Simulation summary

LAK predicts that Li2HOI (Pnma, no. 62) has a formation enthalpy of -1.6 eV atom⁻¹.
DFT-r2SCAN predicts that Sn3PtSe8 (P-3m1, no. 164) (remark: doubtful: it includes the strain energy of another functional's geometry) has a formation enthalpy of -0.4 eV atom⁻¹.
BLYP predicts that MgZn2O3 (P3m1) (P3m1 order with 17% unlike pairs) has a formation enthalpy of -2.1 eV atom⁻¹.
PBE+D3 predicts that Ga2Al3AsSb4 (Imm2, no. 44) has a formation enthalpy of -0.2 eV atom⁻¹.
SevenNet-l3i5 (machine-learned potential) gives TlI-type SnS (remark: doubtful: it includes the strain energy of another functional's geometry) a formation enthalpy of -0.4 eV atom⁻¹. Experimentally, SnS (Pnma) has a formation enthalpy of -105 kJ/mol.
DFT-PBE gives GaAlO3 (R-3) a formation enthalpy of -2.4 eV atom⁻¹.
PBE+D3(BJ) gives ZnSnO2 (P4mm, no. 99) a formation enthalpy of -1.2 eV atom⁻¹.
DFT-PBEsol gives NaSnS2 (Fd-3m, no. 227) a formation enthalpy of -0.7 eV atom⁻¹.
PET-MAD-S 1.6 (machine-learned potential) predicts that AuScZn2 (Fm-3m, no. 225) has a formation enthalpy of -0.5 eV atom⁻¹.
PBE+U predicts that Sr2NiBi2O6 (Cmce, no. 64) has a formation enthalpy of -2.0 eV atom⁻¹.
DFT-PBEsol gives MgZnTi2O6 (C2/c, no. 15) a formation enthalpy of -2.7 eV atom⁻¹.
PBE+D3 gives Al5PAs4 (R3m, no. 160) (remark: doubtful: it includes the strain energy of another functional's geometry) a formation enthalpy of -0.6 eV atom⁻¹.
PET-OMAD-S+D3(BJ) (machine-learned potential) predicts that Al4As3Sb (R3m, no. 160) has a formation enthalpy of -0.3 eV atom⁻¹.
MS2 gives SrHf7 (Pmm2, no. 25) (remark: doubtful: it includes the strain energy of another functional's geometry) a formation enthalpy of 0.3 eV atom⁻¹.
rVV10 gives GeBi2SeTe3 (R3m, no. 160) (remark: doubtful: it includes the strain energy of another functional's geometry) a formation enthalpy of 0.0 eV atom⁻¹.
rev-vdW-DF2 predicts that Sb2Se2Te (R-3m, no. 166) has a formation enthalpy of -0.2 eV atom⁻¹.
DFT-PBE predicts that Pb5Hf4ZrO15 (Cmm2, no. 35) has a formation enthalpy of -2.5 eV atom⁻¹.
TPSS predicts that BaCuGaP2 (I-4m2, no. 119) has a formation enthalpy of -0.6 eV atom⁻¹.
vdW-DF predicts that Ca2SnGeF8 (P4mm) (remark: doubtful: it includes the strain energy of another functional's geometry) has a formation enthalpy of -3.1 eV atom⁻¹.
DFT-PBE gives PbHgTe2 (R-3m, no. 166) a formation enthalpy of -0.2 eV atom⁻¹.
DFT (LDA) gives GeGa2Te4 (R-3m, no. 166) a formation enthalpy of -0.2 eV atom⁻¹.
DFT-PBEsol predicts that KLaZr2O6 (Pmm2, no. 25) (remark: doubtful: it includes the strain energy of another functional's geometry) has a formation enthalpy of -3.3 eV atom⁻¹.
PBE+U predicts that Li2Ni2BiO6 (C2221, no. 20) has a formation enthalpy of -1.5 eV atom⁻¹.
revTPSS gives Cs2HgBiF6 (Fm-3m, no. 225) (remark: doubtful: it includes the strain energy of another functional's geometry) a formation enthalpy of -2.2 eV atom⁻¹.